Computed values

W on Ge's site in diamond-cubic Ge in Fd-3m (at the measured lattice, charge -1, spin 1/2, about D2d symmetry, nucleus: Ge with 4 Ge at 2.45 Å, 6.17 Å from the atom with the most spin, mean of 4 alike) was studied in r2SCAN on HSE06 geometries (remark: the isotropic part lacks core polarization), where its a_iso(⁷³Ge) equals -1.48 MHz and its ⁷³Ge anisotropic hf coupling A_aniso (A∥ = A_iso + 2A_aniso) equals -0.23 MHz.
A Li-for-Al substitution complexed with a Ge-for-Al substitution in AlN (charge 0, spin 1/2, about Cs symmetry, nucleus: Ge with 4 N at 1.82 to 1.89 Å, part of the defect, 4.93 Å from the atom with the most spin) was studied in DD-PBE0 on HSE06 geometries (remark: the isotropic part lacks core polarization), where its a_iso(⁷³Ge) equals -0.15 MHz and its ⁷³Ge anisotropic hf coupling A_aniso (A∥ = A_iso + 2A_aniso) equals -0.11 MHz.
Within r2SCAN on HSE06 geometries, a Fe-for-Si substitution in zinc blende SiGe (an ordered alloy, charge -2, spin 2, about Td symmetry, nucleus: Ge with 4 Si at 2.39 to 2.40 Å, 9.92 Å from the atom with the most spin, mean of 12 alike) (remark: the isotropic part lacks core polarization) is found to have an a_iso(⁷³Ge) of 1.01 MHz and a ⁷³Ge anisotropic hf coupling A_aniso (A∥ = A_iso + 2A_aniso) of -0.08 MHz.
Within PBEsol on HSE06 geometries, a Tc-for-Ge substitution in rutile GeO₂ (charge -1, spin 1, about D2h symmetry, nucleus: Ge with 6 O at 1.84 to 1.92 Å, 3.46 Å from the atom with the most spin, mean of 4 alike) (remark: the isotropic part lacks core polarization) is found to have an a_iso(⁷³Ge) of -6.62 MHz and a ⁷³Ge anisotropic hf coupling A_aniso (A∥ = A_iso + 2A_aniso) of -0.18 MHz.